Simulation summary

[r²SCAN+rVV10] monoclinic SnGeS3 in P2_1/m: heat of formation = -0.42 eV/atom
[r²SCAN+rVV10] MgTaSbO6 in P321: heat of formation = -2.56 eV/atom
[r2SCAN meta-GGA] orthorhombic Al2SnSi2 in Amm2: heat of formation = 0.07 eV/atom
[r²SCAN+rVV10] TeSO in P-1: heat of formation = -0.52 eV/atom